Simulation summary

Compound & Space group & measured & Theory & Remark & ΔE_f [eV atom⁻¹] \\
\hline
tetragonal Sn2PbSi & I-42d, tetragonal & - & SG4 & - & 0.20 \\
orthorhombic Nb2W2CN3 & Pmm2, orthorhombic & - & r2SCAN & - & -0.61 \\
monoclinic W10AgAu & C2/m, monoclinic & - & r²SCAN-L & - & 0.38 \\
tetragonal CuRh3 & I4/mmm, tetragonal & - & r2SCAN & - & 0.03 \\
tetragonal AgBiF4 & P4/mmm, tetragonal & - & r2SCAN & - & -2.13 \\
chalcopyrite AgGaSe2 & I-42d & formation enthalpy = -239.4 kJ/mol (298 K, EMF) & MACE-MPA-0+D3(BJ) (machine-learned potential) & - & -0.44 \\
cubic V6IrAu & Pm-3, cubic & - & r²SCAN+rVV10 & - & -0.31 \\
cubic K2Pt & Fm-3m, cubic & - & MACE-MPA-0+D3(BJ) (machine-learned potential) & - & 0.14 \\
trigonal Hf2Ti2CN3 & P-3m1, trigonal & - & optB86b-vdW & - & -1.56 \\
tetragonal PdNi2Al & P4/mmm, tetragonal & - & HSE06 & - & -0.59 \\
tetragonal Y2AuIn & P4/mmm, tetragonal & - & r²SCAN+rVV10+SOC & - & -0.80 \\
cubic Mn4Rh4BiSb3 & P-43m, cubic & - & HSE06 & - & -0.52 \\
orthorhombic ZnZr3 & Pmm2, orthorhombic & - & r²SCAN+SOC & - & -0.01 \\
trigonal TiVBr6 & P-31m, trigonal & - & r²SCAN+D3(BJ) & - & -1.53 \\
orthorhombic In2Ga2AlAs5 & Imm2, orthorhombic & - & PBEsol & - & -0.28 \\
tetragonal NiRuAl2 & I-4m2, tetragonal & - & PBEsol & - & -0.45 \\
tetragonal NiCo2Pd & P4mm, tetragonal & - & r2SCAN & - & 0.02 \\
tetragonal K3InBr4 & I4/mmm, tetragonal & - & LDA & - & -1.80 \\
orthorhombic SrAu2PdGe & Imm2, orthorhombic & - & PET-MAD-S 1.6 (machine-learned potential) & doubtful: it relaxed to a cell whose proportions differ from the given one's by over 8% & -0.60 \\
monoclinic AgHg2AlSe2S2 & Cm, monoclinic & - & r²SCAN+SOC & - & -0.49 \\
hexagonal CrNiP & P-62m, hexagonal & - & rVV10 & - & -0.38 \\
trigonal Hf2Ti3ZrN6 & P-3m1, trigonal & - & LDA & doubtful: it includes the strain energy of another functional's geometry & -2.15 \\
triclinic Hf2TiSe3S3 & P1, triclinic & - & vdW-DF2 & - & -1.47 \\
tetragonal Bi2AsN & P4/mmm, tetragonal & - & HSE06 & - & 0.88 \\
tetragonal BeMg3Se4 & I-42m, tetragonal & - & PET-MAD-S 1.6 (machine-learned potential) & - & -1.31 \\
hexagonal BaGeSi & P-6m2, hexagonal & - & rev-vdW-DF2 & - & -0.39 \\
tetragonal ZrTaNbRu3 & P4mm, tetragonal & - & HSE06 & doubtful: it includes the strain energy of another functional's geometry & -0.54 \\
tetragonal SrAgPtSi2 & I-4m2, tetragonal & - & LDA & - & -0.63 \\
monoclinic Ta3Nb3As3SbP2 & C2, monoclinic & - & AM05 & doubtful: it includes the strain energy of another functional's geometry & -0.64 \\
trigonal Sn2NiF6 & P-3, trigonal & - & rVV10 & - & -2.19 \\
LaPbSOCl & Pm & - & r2SCAN & - & -2.15 \\
monoclinic In4N3P & Pm, monoclinic & - & rSCAN & doubtful: it includes the strain energy of another functional's geometry & -0.04 \\